{"formula": "low-quartz SiO₂ (0001) surface covered with geminal silanols at 9.7 OH groups per nm²", "case": "etch step (*O)SiCl3 + HCl(g) → *OH + SiCl4(g) (HCl breaking the last Si-O back bond; once the site has reacted with 1 HCl), computational cell spanning 1.44 nm² in the surface plane", "xc": "HSE06-D3(BJ)//r2SCAN+rVV10", "remark": "not checked against measurements", "adsorption energy E_ads before reaction (negative = exothermic) [eV]": -0.35, "reaction energy from separated reactants to separated products [eV]": 0.06, "final-state energy relative to the separated reactants (products still adsorbed) [eV]": -0.51, "desorption energy of the gas-phase product [eV]": 0.57}